1. cubic cesium rubidium bismuth telluride Cs2RbBiTe3(110) slab (space group P213, No. 198): r²SCAN+rVV10 surface energy 0.2 J/m2
2. cubic V-W compound V3W(221) slab (space group Fm-3m, No. 225): r2SCAN work function 4.1 eV